Computed values

Compound  Symmetry  System  Theory  Result
SrPtO3  Cmcm, orthorhombic  temperature: 300  Boltzmann equation in PET-MAD, on a structure that the potential relaxed and DFT didn't  mean phonon thermal conductivity κph at 300 K from the Peierls-Boltzmann equation with a learned interatomic potential 28.82 W m⁻¹ K⁻¹; largest eigenvalue of the κl tensor at 300 K (MLIP + BTE) 47.43 W m⁻¹ K⁻¹; lowest principal lattice thermal conductivity (LTC) at 300 K from a phonon BTE calculation with a machine learning potential (MLP) 14.10 W m⁻¹ K⁻¹; anisotropy factor κ_lat(max)/κ_lat(min) at T = 300 K from the BTE with MLIP force constants 3.36; average isotopically pure lattice thermal conductivity at 300 K (BTE, machine-learning potential) 29.22 W m⁻¹ K⁻¹; mean ratio of phonon linewidth to phonon frequency at 300 K from the Boltzmann equation with MLIP force constants 0.83 %
Hg5S4O14  C2, monoclinic  -  rev-vdW-DF2  net magnetic moment μ 0.00 μB per atom
Cs2Cl  P-3m1, trigonal  -  vdW-DF3-opt2  calculated band gap 0.00 eV
MgSc3N4  Pm-3m  -  DFT-PBEsol  V/N 11.0 Å^3/atom